LAK on r²SCAN geometries gives a Zn atom (neighbours O at 1.94, 1.99, 2.04 and 2.35 Å; nearest metal Ga at 2.96 Å; 6.34 Å from the defect) at an O vacancy holding one H (charge 0; as H on metal; the missing O was bonded to 1 In, 2 Ga and 1 Zn; nearest metals Ga at 1.8 Å, In at 2.5 Å, Ga at 2.6 Å, Zn at 2.6 Å and Zn at 3.3 Å) in a-InGaZnO₄ at a low density of 5.53 g/cm³ (remark: not checked against measurements; a learned potential made the glass; it may ionize in a larger cell; the isotropic part lacks core polarization; this form is never the stable one in HSE06) a contact hyperfine coupling to the Zn-67 nucleus of 15.8 MHz, a principal ⁶⁷Zn HFCC (smallest in magnitude) of 15.5 MHz, a ⁶⁷Zn hyperfine coupling Ayy (intermediate-magnitude principal value) of 15.6 MHz and a ⁶⁷Zn hyperfine tensor eigenvalue of greatest magnitude of 16.3 MHz.